Simulation summary

am-InGaZnO₄, Zn atom (bonded to 3 O and 1 H; to 4 O without the defect; 1.73 Å from the defect) at interstitial H (charge -1; as H on metal; nearest metals Zn at 1.7 Å, Zn at 1.7 Å, Zn at 2.6 Å, Zn at 2.8 Å and Zn at 3.3 Å) by r²SCAN (remark: such values missed their lab check; a learned potential made the glass; usually not the lowest form at this charge; includes a lasting rearrangement of the glass) => quadrupole coupling C_Q of ⁶⁷Zn 23.5 MHz, field-gradient asymmetry η 0.69